According to r2SCAN+rVV10, Bi3LiSn [P2_1/m] has a ρ of 8.57 g/cm³, an E_coh of 2.66 eV per atom and a density of states at the Fermi level of 0.222 per eV per atom.
At the r²SCAN level, IrRe9 [Amm2] shows a heat of formation of -0.08 eV per atom.
At the r²SCAN level, CoGa2GeNi2 [Cmcm] shows an atomic volume of 13.7 Å^3/atom.
At the r2SCAN+U level, AlMoO3 [P6_3/mmc] shows an atomic volume of 10.5 Å^3/atom.
At the r2SCAN+rVV10 level, a F6NNbO(100) slab [I2_13] shows a surface formation energy of 0.21 J/m^2.
According to r²SCAN, ordered Hf0.5Ti1.5Sn3O10 [Cmmm] has a calculated energy gap of 2.34 eV.
At the GGA-PBEsol level, Mg2Nb2Ag5In [P4mm] shows a modulus of rigidity of 32 GPa and a Young's modulus (Y) of 86 GPa.
At the r²SCAN level, La3BiThO4Te [P4mm] (temperature: 300) shows a lattice contribution to the c-axis thermal conductivity at 300 K from Boltzmann transport theory at the r2SCAN level of 2.43 W/mK.